Calculated properties

DFT-r2SCAN run on LiAcAsH (space group No. 129) finished: electron effective mass in the ab plane = 0.23 m₀, electron effective mass along c = 12 m₀
r2SCAN+rVV10 run on C12H7ClFN3 (space group P-1) finished: hole effective mass mh* at 22° from [100] = 19 m₀, hole eff. mass (7° from [11−1]) = 31 m₀
DFT-r2SCAN run on Zr2RhIrBi2 (space group Pm) finished: formation energy per atom = -0.8 eV atom⁻¹
DFT-r2SCAN run on Am2O2(SO4) (space group No. 15) finished: DOS at EF with SOC = 0.21 per eV per atom
r2SCAN+rVV10 run on CsGdMgS3 (space group Cmcm) finished: electron effective mass = 9.40 m₀
DFT-r2SCAN run on ordered YMg0.25Zn0.75 (space group No. 47) finished: average volume per atom = 24 Å³ per atom
DFT-r2SCAN run on Sc2Fe3Pt (space group No. 194) finished: reflectance at 450 nm = 48 %, reflectance at 550 nm = 51 %, reflectance at 633 nm = 60 %, reflectance at 650 nm = 61 %
DFT-HSE06 run on Cu4CrTe4 (space group I-42m) finished: calculated energy gap = 0.0 eV
r2SCAN+U run on CsPuBr2Cl6 (space group No. 2) finished: mean atoms-in-molecules (AIM) charge on Cs = 0.89 e, mean atoms-in-molecules (AIM) charge on Pu = 2.30 e, mean atoms-in-molecules (AIM) charge on Br = -0.03 e, mean atoms-in-molecules (AIM) charge on Cl = -0.52 e
r2SCAN+rVV10 run on Ba2CaAl2P4 (space group No. 12) finished: splitting of the top two valence bands = 0.13 eV
r2SCAN+rVV10 run on La2CuSe (space group No. 63) finished: interband contribution to ε2 at 3 eV = 5.7, interband contribution to ε2 at 5 eV = 7.1
DFT-HSE06 run on K2C4O2S2·2H2O (space group No. 14) finished: calculated Eg (direct) = 1.98 eV, calculated Eg (with SOC) = 1.98 eV
DFT-r2SCAN run on ordered Mg0.5Zn2.5Ga4 (space group No. 82) finished: interband contribution to ε2 at 3 eV = 15, interband contribution to ε2 at 5 eV = 2.8
r2SCAN shifted to the HSE06 gap run on Sb6O13 (space group No. 11) finished: static index of refraction (electronic only) = 2.01, ion-clamped dielectric constant = 4.06, optical constant n at 589 nm = 2.08, zero-frequency electronic birefringence Δn(0) = 0.046, birefringence value (Δn) at λ = 589 nm = 0.055, constringence = 22
r2SCAN+rVV10 run on RbMgPdCl6 (space group C2) finished: hole effective mass mh* at 5° from [100] = 4.9 m₀, hole effective mass along b = 18 m₀
r2SCAN+rVV10 run on Na3Ce2AcTe6 (space group No. 12) finished: average Bader volume of Na = 10.4 Å3, average Bader volume of Ce = 22.9 Å3, average Bader volume of Ac = 27.1 Å3, average Bader volume of Te = 51.5 Å3